Simulation summary

When HgPtCl6 [C2/m] is calculated with r2SCAN+D3(BJ), the volume is 24.6 Å3/atom.

We ran PBEsol on yttrium zirconium arsenide (Y2ZrAs3) [I4/mmm] and found that its volume is 22.2 Å3/atom.

We ran HISS on ordered Ta2.5Nb0.5In [I4/mmm] and found that its volume is 18.6 Å3/atom.

We ran r2SCAN on Pd3Ag2Hg2 intermetallic [C2/c] and found that its volume is 17.2 Å3/atom.

When TaMoWReSe8 [Pmm2] is calculated with rVV10, the volume is 21.4 Å3/atom.

When TaRu2 intermetallic [Fd-3m] is calculated with PBEsol, the volume is 15.1 Å3/atom.

When MgYAl4 intermetallic [Immm] is calculated with r2SCAN, the volume is 19.9 Å3/atom.

When strontium hafnium selenide (Sr2HfSe4) [P21/m] is calculated with MACE-MPA-0+D3(BJ) (machine-learned potential), the volume is 29.5 Å3/atom.